DFT results

Within DFT-PBEsol, Sc$_{12}$MnCoTe$_4$ (P$\bar{6}$2m) ((0001) biaxial strain, ε = +2.25%) is found to have an electronic density of states near the Fermi level (within about 0.4 eV) of 1.043 states/eV per atom, an energy relative to the unstrained structure of 9.600 meV/atom and an average of the two in-plane principal stresses (tension taken as positive) of 3.192 GPa.